Simulation summary

With r2SCAN, we obtain for an O atom (bonded to 2 In, 1 Ga and 1 Zn; 3.72 Å from the defect) at interstitial H (charge +1; as a hydroxyl; nearest metals Zn at 2.4 Å, Ga at 2.5 Å, Ga at 2.6 Å, In at 2.8 Å and In at 3.0 Å) in a-InGaZnO₄ at a low density of 4.75 g/cm³ (remark: such values missed their lab check; a learned potential made the glass; includes a lasting rearrangement of the glass) a C_Q (e²qQ/h) of ¹⁷O of -3.07 MHz and an electric-field-gradient (EFG) asymmetry η of 0.66.